Computed values

According to LAK ΔSCF on r²SCAN geometries, a hydroxyl's O at interstitial H (charge +1) in glassy InGaZnO$_4$ (remark: a learned potential made the glass; without the cell's charged background, about 0.2 eV higher per unit of positive charge; some sites aren't minima in HSE06; some sites include a lasting rearrangement of the glass) has an O 1s core-level binding energy shift relative to the O average in the defect-free film, averaged over the 4 sites bonded to 2 In and 1 Zn of 1.45 eV, an avg. ΔBE(O 1s) (3 sites bonded to 3 In, vs. mean O BE of the defect-free film) of 1.74 eV, an O 1s core-level binding energy shift relative to the O average in the defect-free film, averaged over the 8 sites bonded to 1 In and 1 Ga of 1.35 eV, a mean O 1s binding energy of the 8 sites bound to 1 In, 1 Ga and 1 Zn minus that of all O atoms in the defect-free film of 1.71 eV, an O 1s core-level binding energy shift relative to the O average in the defect-free film, averaged over the 4 sites bonded to 1 In and 1 Zn of 1.20 eV and an O 1s core-level binding energy shift relative to the O average in the defect-free film, averaged over the 11 sites bonded to 1 In and 2 Zn of 1.47 eV.